First-principles data

monoclinic HfO2 [P21/c], N on the O site paired with a F interstitial defect by r²SCAN (remark: N_O–F_i(0) can rearrange into a lower defect; N_O–F_i can rearrange into a lower defect) => metastable transition level above valence band (0/-1) 1.94 eV